## interstitial H in amorphous In-Ga-Sn-Zn oxide (In:Ga:Sn:Zn = 2:1:1:2), mean over samples
r2SCAN results
remark: a learned potential made the glass; not checked against measurements; the RPA puts such levels lower in energy; some of its traps are shallow in r2SCAN, and may ionise in a larger cell
E_CBM − ε(+1/-1), each charge state in its own ground-state site: -0.91 eV

## dissociation of adsorbed SiH3OCH(CH3)2 into adsorbed SiH2OCH(CH3)2 and H on Si/Ti-terminated C54 TiSi2(131) (a < b < c setting)
RPBE//rev-vdW-DF2 results
remark: the top lies below the separated reactants or products
reaction barrier measured from the adsorbed reactant: -0.01 eV
ETS relative to the gas-phase reactant: -0.72 eV

## first-order saddle point for B diffusion into the stepped Ir(211) surface, 1.4 B atoms/nm², between its most stable site on the surface and that up to 2.15 Å deep
rev-vdW-DF2 results
remark: the saddle leads to a state with a displaced host atom
lower of the two B vibrational frequencies perpendicular to the path (host atoms fixed): 366 cm^-1
ν⊥(B) (higher of two modes perpendicular to the path, fixed host): 760 cm^-1

## clean (001) surface of monoclinic ZrO2, ordered monolayer of the alcohol C10H5F17O (R-OH → RO* + H*, R = 1H,1H,2H,2H-perfluorodecyl, H* on a surface anion), 1.86 molecules per nm², 1 per cell
rev-vdW-DF2 results
remark: this kind of calculation missed its lab check; such tilts were far too large; the reference surface relaxed to a lower form
tilt angle of the tails relative to the surface normal: 67 degrees